Computed values

| compound | symmetry | system | theory | result |
|---|---|---|---|---|
| TaW8 | I4/mmm | - | vdW-DF-C09 | electronic DOS in a window of about ±0.2 eV centered on the Fermi energy 0.418 states/eV per atom |
| Sc3Pd2Al4 | P-6 | - | rMS-RPBEl | electronic DOS in a window of about ±0.2 eV centered on the Fermi energy 0.368 states/eV per atom |
| Sn$_2$Cu$_3$NiCo$_2$ | Pm, #6 | +0.5% uniaxial strain along [001] | SOGGA11 | electronic DOS in a window of about ±0.2 eV centered on the Fermi energy 0.795 states/eV per atom; degree of spin polarisation around E$_F$ -33.37 %; largest atomic spin magnetic moment 0.849 μB |
| Bi$_2$GaZr$_3$Hf$_3$ | P$\bar{6}$2m, #189 | +4.5% biaxial strain in the (11-20) plane | WC | electronic DOS in a window of about ±0.2 eV centered on the Fermi energy 0.354 states/eV per atom |
| Fe7Ni2 | P-31m | - | v2-sregTM | electronic DOS in a window of about ±0.2 eV centered on the Fermi energy 0.827 states/eV per atom; degree of spin polarisation around E$_F$ -64.46 %; largest atomic spin magnetic moment 2.699 μB |
| SnY$_4$Mg$_3$ | R$\bar{3}$m, #166 | -0.8% uniaxial strain along [11-20] | HSE06 | electronic DOS in a window of about ±0.2 eV centered on the Fermi energy 0.527 states/eV per atom |
| VHf$_2$Si$_2$Ge | Cmmm, #65 | - | GGA-PBEsol | electronic DOS in a window of about ±0.2 eV centered on the Fermi energy 0.728 states/eV per atom |
| Cu$_3$Hg$_5$ | P4/mmm, #123 | - | optB88-vdW | electronic DOS in a window of about ±0.2 eV centered on the Fermi energy 0.354 states/eV per atom |